Computed values

When trigonal Gd2O3 [P-3m1] (on the lattice of La2O3) is calculated with r2SCAN+rVV10, the theoretical bandgap is 3.70 eV. As measured, unstrained Gd2O3 (bixbyite, Ia-3) has a band gap of 5.3 eV.
When orthorhombic In3AsSb2 [Imm2] (+2.25% biaxial strain in the (001) plane, other dimensions held) is calculated with DFT-PBEsol, the mean nearest-neighbour distance is 2.741 Å, the smallest first-neighbour distance of indium is 2.678 Å and the distance from In to its farthest first-shell neighbor is 2.869 Å.
We ran r2SCAN+rVV10 on monoclinic Sc6AlN7 [C2/m] and found that its E_form is -2.11 eV/atom.
We ran DFT-r2SCAN on Al3P2As [P3m1] and found that its E_form is -0.70 eV/atom.
When trigonal ordered In0.5Ga0.5N [P3m1] is calculated with DFT-PBE, the length of lattice vector a is 3.398 Å, the c-axis length is 5.562 Å, the calculated density is 6.346 g/cc, the mean nearest-neighbour distance is 2.017 Å, the smallest first-neighbour distance of gallium is 1.946 Å and the distance from Ga to its farthest first-shell neighbor is 2.051 Å.
We ran PBE+D3(BJ) on monoclinic VHfSSe3 [Pm] and found that its calculated density is 6.610 g/cc, its mean nearest-neighbour distance is 2.484 Å, its length of lattice vector a is 5.881 Å, its unit-cell edge length b is 3.499 Å, its c-axis length is 6.085 Å and its interaxial angle β in the conventional cell is 90.07 °.
When AlCu [Pm-3m] is calculated with DFT-PBEsol, the average DOS within approximately ±0.2 eV of the Fermi level is 0.344 states/eV per atom and the average band velocity magnitude at EF is 9.033 10⁵ m/s.
When cubic Ga2Ge2O7 [Fd-3m] is calculated with DFT-PBE (remark: doubtful), the mean high-frequency relative permittivity is 5.178 and the mean long-wavelength refractive index is 2.276.
We ran DFT-PBE on orthorhombic ordered Sr0.5Ca0.5TiO3 [Cmmm] (-1% biaxial strain in the (001) plane) and found that its volume per atom is 11.8 Å^3/atom.
We ran revTPSS on tetragonal Ba2FeNbO6 [P4/mmm] (P4/mmm order with 67% unlike pairs) (remark: doubtful: it includes the strain energy of another functional's geometry) and found that its energy relative to the P4/mmm ordering with 33% unlike pairs is -1.739 meV per atom.
When trigonal SnTi2S6 [P-3m1] is calculated with DFT-PBE (remark: doubtful: it includes the strain energy of another functional's geometry), the E_form is -0.94 eV/atom.
When tetragonal LaAgBiSb [P4/nmm] is calculated with DFT-PBE (remark: without LO-TO splitting), the highest phonon wavenumber at q = 0 (without LO–TO splitting) is 139 cm-1.